{"formula": "vacancy-compensated Zn-doped Pca2₁ ZrO₂, Zn on 3.12% of cation sites and vacancies on 1.56% of O sites", "case": "(111) film, 0% biaxial strain, Zr₃₁ZnO₆₃ SQS cell, homogeneous polarization switching via Pbcm with O crossing the cation planes", "xc": "r²SCAN+rVV10", "remark": "not checked against measurements", "ferroelectric switching barrier [meV per formula unit]": 125.7, "ΔE between final and initial polarization states, E_final − E_initial, with dopants kept on their original sites [meV per formula unit]": 0.0, "spontaneous polarization Ps (half the switched charge along c) [μC cm⁻²]": 66.0, "out-of-plane Ps [μC cm⁻²]": 38.5}
{"formula": "magnesium- and titanium-codoped wurtzite AlN, with 16.7% and 16.7% of cation sites occupied, respectively", "case": "(0001) film, equibiaxial strain +1%, one SQS realization (Al₃₂Mg₈Ti₈N₄₈), lowest unconstrained path found for polarization switching in 48 f.u.", "xc": "r²SCAN+rVV10", "remark": "not checked against measurements", "ferroelectric switching barrier [meV per formula unit]": 65.0}
{"formula": "O-deficient orthorhombic Pca2_1 HfO₂ with uncompensated vacancies on 3.12% of the O sites", "case": "(001)-oriented film under -2% in-plane biaxial strain, Hf₃₂O₆₂ cell, homogeneous switching through the tetragonal structure", "xc": "r²SCAN+rVV10", "remark": "not checked against measurements", "ferroelectric switching barrier [meV per formula unit]": 82.1, "ΔE between final and initial polarization states, E_final − E_initial, with dopants kept on their original sites [meV per formula unit]": 0.0, "spontaneous polarization Ps (half the switched charge along c) [μC cm⁻²]": 60.9}
{"formula": "vacancy-compensated Lu-doped Pca2₁ ZrO₂, Lu on 6.25% of cation sites and vacancies on 1.56% of O sites", "case": "(111) film, 0% biaxial strain, Zr₃₀Lu₂O₆₃ SQS cell, homogeneous polarization switching via the tetragonal phase", "xc": "r²SCAN+rVV10", "remark": "not checked against measurements", "ferroelectric switching barrier [meV per formula unit]": 31.1, "ΔE between final and initial polarization states, E_final − E_initial, with dopants kept on their original sites [meV per formula unit]": 8.7, "spontaneous polarization Ps (half the switched charge along c) [μC cm⁻²]": 48.8, "out-of-plane Ps [μC cm⁻²]": 28.4}
{"formula": "zinc- and germanium-codoped wurtzite AlN, with 25% and 25% of cation sites occupied, respectively", "case": "cell relaxed to zero stress, single Al₂₄Zn₁₂Ge₁₂N₄₈ SQS, all units switched together via the layered hexagonal phase", "xc": "r²SCAN+rVV10", "remark": "not checked against measurements", "ferroelectric switching barrier [meV per formula unit]": 377.1, "ΔE between final and initial polarization states, E_final − E_initial, with dopants kept on their original sites [meV per formula unit]": 7.1, "spontaneous polarization Ps (half the switched charge along c) [μC cm⁻²]": 136.1}
{"formula": "polar orthorhombic ZrO₂ (space group 29) with a cation-site Ti fraction of 12.5%", "case": "(111) film, equibiaxial strain -2%, one SQS realization (Zr₂₈Ti₄O₆₄), lowest unconstrained path found for polarization switching in 32 f.u.", "xc": "LDA", "remark": "not checked against measurements", "ferroelectric switching barrier [meV per formula unit]": 16.6}
{"formula": "polar orthorhombic ZrO₂ (space group Pca2_1) with 3.12% of the cations replaced by La and 3.12% by V", "case": "no applied stress, Zr₃₀LaVO₆₄ quasirandom supercell (one configuration), homogeneous reversal via polar-spacer layer interchange", "xc": "PBEsol", "remark": "not checked against measurements", "ferroelectric switching barrier [meV per formula unit]": 22.8, "ΔE between final and initial polarization states, E_final − E_initial, with dopants kept on their original sites [meV per formula unit]": -1.5, "spontaneous polarization Ps (half the switched charge along c) [μC cm⁻²]": 48.4}
{"formula": "vacancy-compensated Er-doped Pca2₁ ZrO₂, Er on 6.25% of cation sites and vacancies on 1.56% of O sites", "case": "(111) film, equibiaxial strain +2%, one SQS realization (Zr₃₀Er₂O₆₃), lowest unconstrained path found for polarization switching in 32 f.u.", "xc": "PBEsol", "remark": "not checked against measurements", "ferroelectric switching barrier [meV per formula unit]": 10.6}
{"formula": "polar o-ZrO₂ co-doped with cation-site Y (3.12%) and anion-site H (1.56%)", "case": "no applied stress, Zr₃₁YO₆₃H quasirandom supercell (one configuration), homogeneous reversal via polar-spacer layer interchange", "xc": "r2SCAN", "remark": "not checked against measurements", "ferroelectric switching barrier [meV per formula unit]": 43.4, "ΔE between final and initial polarization states, E_final − E_initial, with dopants kept on their original sites [meV per formula unit]": 10.8, "spontaneous polarization Ps (half the switched charge along c) [μC cm⁻²]": 50.0}
{"formula": "wurtzite AlN with Mg on 16.7% of the cation sites and Si on 16.7% of the cation sites", "case": "(0001) film at -3% biaxial strain, one quasi-random Al32Mg8Si8N48 cell, uniform polarization reversal through the layered hexagonal structure", "xc": "PBEsol", "remark": "not checked against measurements", "ferroelectric switching barrier [meV per formula unit]": 615.0, "ΔE between final and initial polarization states, E_final − E_initial, with dopants kept on their original sites [meV per formula unit]": 0.5, "spontaneous polarization Ps (half the switched charge along c) [μC cm⁻²]": 148.5}
{"formula": "polar orthorhombic HfO₂ (space group Pca2_1) with 6.25% of the cations replaced by Al and 6.25% by V", "case": "no applied stress, Hf₂₈Al₂V₂O₆₄ quasirandom supercell (one configuration), homogeneous reversal via polar-spacer layer interchange", "xc": "LDA", "remark": "not checked against measurements", "ferroelectric switching barrier [meV per formula unit]": 55.9, "ΔE between final and initial polarization states, E_final − E_initial, with dopants kept on their original sites [meV per formula unit]": -5.6, "spontaneous polarization Ps (half the switched charge along c) [μC cm⁻²]": 46.2}
{"formula": "polar orthorhombic (Pca21) Hf0.5Zr0.5O2 with Ti on 12.5% of the cation sites", "case": "(001) film at +2% biaxial strain, one quasi-random Hf14Zr14Ti4O64 cell, uniform polarization reversal with the polar and spacer layers swapping roles", "xc": "LDA", "remark": "not checked against measurements", "ferroelectric switching barrier [meV per formula unit]": 4.8, "ΔE between final and initial polarization states, E_final − E_initial, with dopants kept on their original sites [meV per formula unit]": -1.6, "spontaneous polarization Ps (half the switched charge along c) [μC cm⁻²]": 45.4}
{"formula": "vacancy-compensated Sc-doped Pca2₁ ZrO₂, Sc on 12.5% of cation sites and vacancies on 3.12% of O sites", "case": "(001) film, 0% biaxial strain, Zr₂₈Sc₄O₆₂ SQS cell, homogeneous polarization switching via Pbcm with O crossing the cation planes", "xc": "PBEsol", "remark": "not checked against measurements", "ferroelectric switching barrier [meV per formula unit]": 167.0, "ΔE between final and initial polarization states, E_final − E_initial, with dopants kept on their original sites [meV per formula unit]": 12.6, "spontaneous polarization Ps (half the switched charge along c) [μC cm⁻²]": 73.8}
{"formula": "beryllium- and germanium-codoped wurtzite AlN, with 25% and 25% of cation sites occupied, respectively", "case": "cell relaxed to zero stress, single Al₂₄Be₁₂Ge₁₂N₄₈ SQS, all units switched together via the layered hexagonal phase", "xc": "r²SCAN+rVV10", "remark": "not checked against measurements", "ferroelectric switching barrier [meV per formula unit]": 376.2, "ΔE between final and initial polarization states, E_final − E_initial, with dopants kept on their original sites [meV per formula unit]": 6.5, "spontaneous polarization Ps (half the switched charge along c) [μC cm⁻²]": 143.9}
{"formula": "vacancy-compensated Ca-doped Pca2₁ HfO₂, Ca on 6.25% of cation sites and vacancies on 3.12% of O sites", "case": "Hf₃₀Ca₂O₆₂ SQS (one configuration), (111) film strained biaxially by +2%, collective polarization reversal with role reversal of polar and spacer layers", "xc": "r2SCAN", "remark": "not checked against measurements", "ferroelectric switching barrier [meV per formula unit]": 40.0, "ΔE between final and initial polarization states, E_final − E_initial, with dopants kept on their original sites [meV per formula unit]": 27.1, "spontaneous polarization Ps (half the switched charge along c) [μC cm⁻²]": 36.6}
{"formula": "polar o-ZrO₂ co-doped with cation-site Y (3.12%) and anion-site Cl (1.56%)", "case": "zero stress, single Zr₃₁YO₆₃Cl SQS, homogeneous polarization switching via the tetragonal phase", "xc": "r2SCAN", "remark": "not checked against measurements", "ferroelectric switching barrier [meV per formula unit]": 49.1, "ΔE between final and initial polarization states, E_final − E_initial, with dopants kept on their original sites [meV per formula unit]": 5.7, "spontaneous polarization Ps (half the switched charge along c) [μC cm⁻²]": 50.5}
{"formula": "polar orthorhombic (Pca21) HfO2 with Lu on 6.25% of the cation sites and compensating vacancies on 1.56% of the O sites", "case": "(001) film at 0% biaxial strain, one quasi-random Hf30Lu2O63 cell, uniform polarization reversal through the tetragonal structure", "xc": "r²SCAN+rVV10", "remark": "not checked against measurements", "ferroelectric switching barrier [meV per formula unit]": 70.1, "ΔE between final and initial polarization states, E_final − E_initial, with dopants kept on their original sites [meV per formula unit]": 11.7, "spontaneous polarization Ps (half the switched charge along c) [μC cm⁻²]": 49.8}
{"formula": "vacancy-compensated Y-doped Pca2₁ HfO₂, Y on 6.25% of cation sites and vacancies on 1.56% of O sites", "case": "(111) film, +3% biaxial strain, Hf₃₀Y₂O₆₃ SQS cell, homogeneous polarization switching via Pbcm with O crossing the cation planes", "xc": "LDA", "remark": "not checked against measurements", "ferroelectric switching barrier [meV per formula unit]": 182.3, "ΔE between final and initial polarization states, E_final − E_initial, with dopants kept on their original sites [meV per formula unit]": -5.5, "spontaneous polarization Ps (half the switched charge along c) [μC cm⁻²]": 72.8}
{"formula": "polar orthorhombic (Pca21) ZrO2 with Sc on 3.12% of the cation sites and V on 3.12% of the cation sites", "case": "stress-free, one quasi-random Zr30ScVO64 cell, uniform polarization reversal through the tetragonal structure", "xc": "r²SCAN+rVV10", "remark": "not checked against measurements; probably an upper bound", "ferroelectric switching barrier [meV per formula unit]": 25.9}
{"formula": "polar orthorhombic (Pca21) Hf0.25Zr0.75O2 with Sc on 6.25% of the cation sites and compensating vacancies on 1.56% of the O sites", "case": "stress-free, one quasi-random Zr23Hf7Sc2O63 cell, uniform polarization reversal with oxygen crossing the cation planes, through Pbcm", "xc": "HSE06 on r²SCAN+rVV10 geometries", "remark": "not checked against measurements", "ferroelectric switching barrier [meV per formula unit]": 168.8}
{"formula": "vacancy-compensated Zn-doped Pca2₁ Hf₀.₅Zr₀.₅O₂, Zn on 3.12% of cation sites and vacancies on 1.56% of O sites", "case": "(111) film, +2% biaxial strain, Zr₁₆Hf₁₅ZnO₆₃ SQS cell, homogeneous polarization switching via Pbcm with O crossing the cation planes", "xc": "LDA", "remark": "not checked against measurements", "ferroelectric switching barrier [meV per formula unit]": 153.5, "ΔE between final and initial polarization states, E_final − E_initial, with dopants kept on their original sites [meV per formula unit]": -1.9, "spontaneous polarization Ps (half the switched charge along c) [μC cm⁻²]": 69.4}
{"formula": "lithium- and hafnium-codoped wurtzite AlN, with 4.17% and 8.33% of cation sites occupied, respectively", "case": "σ = 0, Al₄₂Hf₄Li₂N₄₈ SQS (one configuration), lowest path found for P reversal of 48 f.u., no constraint on the path", "xc": "r²SCAN+rVV10", "remark": "not checked against measurements", "ferroelectric switching barrier [meV per formula unit]": 72.3}
{"formula": "zinc- and zirconium-codoped wurtzite GaN, with 8.33% and 8.33% of cation sites occupied, respectively", "case": "(0001) thin film, in-plane biaxial strain 0%, one Ga₄₀Zn₄Zr₄N₄₈ quasirandom supercell, homogeneous ferroelectric switching along the path through the planar h-BN-like configuration", "xc": "r²SCAN+rVV10", "remark": "not checked against measurements", "ferroelectric switching barrier [meV per formula unit]": 446.8, "ΔE between final and initial polarization states, E_final − E_initial, with dopants kept on their original sites [meV per formula unit]": 0.3, "spontaneous polarization Ps (half the switched charge along c) [μC cm⁻²]": 126.7}
{"formula": "polar orthorhombic (Pca21) Hf0.5Zr0.5O2 with Al on 6.25% of the cation sites and Ta on 6.25% of the cation sites", "case": "(001) film at -2% biaxial strain, one quasi-random Hf14Zr14Al2Ta2O64 cell, uniform polarization reversal with the polar and spacer layers swapping roles", "xc": "r²SCAN+rVV10", "remark": "not checked against measurements", "ferroelectric switching barrier [meV per formula unit]": 70.9, "ΔE between final and initial polarization states, E_final − E_initial, with dopants kept on their original sites [meV per formula unit]": 9.7, "spontaneous polarization Ps (half the switched charge along c) [μC cm⁻²]": 56.9}